DFT results

Crystal  Symmetry  expt.  Functional  Calculated energy band gap [eV]
AcPd2Cd2  I4/mmm  -  DFT-r2SCAN  0.0
Rh2O3  R-3c  optical gap = 1.22 eV (Rh2O3-I, corundum, indirect, weak transition near 830 nm, reflectance)  evGW0  1.8